Calculated properties

| compound | symmetry | case | experiment | functional | result |
|---|---|---|---|---|---|
| kyanite (Al2SiO5) | - | Li replacing Si (site 2 of 2), 1 in 8 | undoped Al2SiO5 (kyanite, P-1): band gap = 9.4 eV (300 K, normal-incidence specular reflectance) | HSE06 | calculated width of the largest electronic gap close to E_F 4.696 eV; calculated HOMO-LUMO energy gap ΔE_HL 1.669 eV; net spin magnetization integrated over the cell 3 μB; maximum local spin moment 0.777 μB |
| Mg6NiO8 | Fm-3m | - | - | r2SCAN+rVV10 | calculated width of the largest electronic gap close to E_F 3.386 eV; calculated HOMO-LUMO energy gap ΔE_HL 2.045 eV |
| In2GeSiO7 | Cm | neutral Si vacancy, 44-atom cell | - | HSE06 | calculated width of the largest electronic gap close to E_F 2.407 eV; calculated HOMO-LUMO energy gap ΔE_HL 2.407 eV; net spin magnetization integrated over the cell 2 μB; maximum local spin moment 0.775 μB |
| SnGe5Se3Te3 | #8 | neutral Ge monovacancy (site 1 of 5), 36-atom cell | - | HSE06 | calculated width of the largest electronic gap close to E_F 0.790 eV; calculated HOMO-LUMO energy gap ΔE_HL 0.000 eV |
| half-Heusler ZrIrAs | #216 | - | - | r2SCAN+SOC | calculated width of the largest electronic gap close to E_F 0.477 eV; calculated HOMO-LUMO energy gap ΔE_HL 0.477 eV |
| low-pressure magnesium boron nitride | - | Te replacing Mg (4-fold site), 1 in 18 | - | B1WC | calculated width of the largest electronic gap close to E_F 1.354 eV; calculated HOMO-LUMO energy gap ΔE_HL 1.354 eV |
| Ga3Al4P2As5 | R3m | - | - | rSCAN | calculated width of the largest electronic gap close to E_F 1.398 eV; calculated HOMO-LUMO energy gap ΔE_HL 1.398 eV |
| Cu3Ga3Se2Te4 | Cc | P substituting for Se (site 1 of 2), 1 in 4 | - | r2SCAN | calculated width of the largest electronic gap close to E_F 0.647 eV; calculated HOMO-LUMO energy gap ΔE_HL 0.000 eV |